CrRu (space group Pm-3m); WC; DOS near E_F (about ±0.4 eV): 1.463 states/eV per atom; degree of spin polarisation around E_F: 57.30 %; largest on-site spin moment: 1.643 μ_B
chalcopyrite silver aluminium telluride, +1.6% equibiaxial strain in (110), other strain components zero; r²SCAN (remark: without LO-TO splitting); highest Γ-point phonon frequency: 303 cm⁻¹